Simulation summary

crystal	space group	case	functional	remark	energy relative to the unstrained cell [meV/atom]
Zn4S3O	P3m1	+2% biaxial strain in the (0001) plane	r²SCAN+rVV10	doubtful: it includes the strain energy of another functional's geometry	5.344